Simulation summary

| Crystal | Space group | Case | Method | Result |
|---|---|---|---|---|
| orthorhombic ZnSnO2 | Pca21, orthorhombic | - | HSE | calculated E_gap 3.19 eV |
| orthorhombic Na2MgTe2 | Ibam, orthorhombic | - | r2SCAN+rVV10 | G 9.8 GPa; Young's modulus (Y) 25.6 GPa |
| triclinic GeNbCl5F3 | P-1, triclinic | - | HSE | calculated smallest direct gap 2.99 eV |
| Ga2AlV3O12 | P-1 | - | r²SCAN | atomic volume 9.6 Å^3/atom |
| orthorhombic Cd2ZnO3 | Imm2, orthorhombic | - | HSE | calculated smallest direct gap 1.26 eV |
| orthorhombic Gd2RuN3 | Immm, orthorhombic | - | Meep, on r2SCAN | WGP extinction ratio at 193 nm 34.6 dB; wire-grid polarizer transmittance at 193 nm 25 % |
| trigonal MgAs2O6 | P-31m, trigonal | temperature: 300 | r²SCAN | κ_L along c at 300 K (r2SCAN-BTE) 9.35 W/(m·K); lattice heat conductivity over linear thermal expansivity (λ_lat/α) at 300 K with the r2SCAN functional 2.37 MW/m |
| rhombohedral ScInS2 | R-3m, rhombohedral | - | r2SCAN+rVV10 | G 31 GPa; Young's modulus (Y) 79 GPa |
| orthorhombic MgAl2Te4 | Amm2, orthorhombic | temperature: 300 | Boltzmann equation in r2SCAN+rVV10 | average κ_L at 300 K (BTE, r2SCAN) 5.89 W/(m·K); lowest directional κ_L at 300 K (r2SCAN+vdW) 2.60 W/(m·K); r2SCAN+rVV10 anisotropy ratio (max/min) of the lattice thermal conductivity at 300 K 3.6; mean relative phonon linewidth at 300 K (dispersion-corrected r2SCAN) 0.9 %; coherence fraction κ_C/(κ_P + κ_C) at 300 K from r2SCAN BTE calculations 1.00 % |
| triclinic Be4Si11H21 | P-1, triclinic | - | HSE | calculated smallest direct gap 3.43 eV |
| cubic TaW3 | Fm-3m, cubic | - | r²SCAN | rms group velocity of electrons at the Fermi energy 8.44 10⁵ m/s; ω_p,a 6.94 eV; b-axis plasma frequency 6.94 eV; unscreened plasma frequency along c 6.94 eV |
| orthorhombic Ta2Nb4PtAl(010) slab | Pmmm, orthorhombic | - | r²SCAN | γ_surf 2.42 J/m^2 |
| cubic Th3Ni3Sb4 | I-43d, cubic | - | r²SCAN | G 69 GPa; Young's modulus (Y) 171 GPa |
| triclinic ordered Ga1.5Al1.5O4 | P-1, triclinic | - | r²SCAN | formation energy -2.61 eV atom⁻¹ |
| orthorhombic NbBeSi | Immm, orthorhombic | - | r²SCAN | magnetic moment per atom 0.00 μ_B/atom |
| BeB2S4 | I-4 | - | DD-RSH-CAM | calculated energy by which the lowest direct gap exceeds the band gap with the DD-RSH-CAM functional 0.00 eV |